Simulation summary

Within r2SCAN+rVV10, the reaction Zr-O + HBr → Zr-Br + H-O of one molecule with one Zr-O bond in ZrO2 with an amorphous structure (at a 2.38 Å Zr–O bond taken as representative, attacked Zr coordinated to 6 O, leaving O to 4 Zr at angles of 86°, 92° and 92° to the bond, FS) (remark: a learned potential made the glass; other bonds change too; the molecule falls apart with no barrier) is found to have a leaving-group distance d(Zr–O_lg) at the attacked Zr of 3.28 Å, a distance between the attacked Zr and the Br of the molecule of 2.74 Å, a distance between the Br of the molecule and the transferred H of 2.57 Å and a distance between the leaving O and the transferred H of 0.97 Å.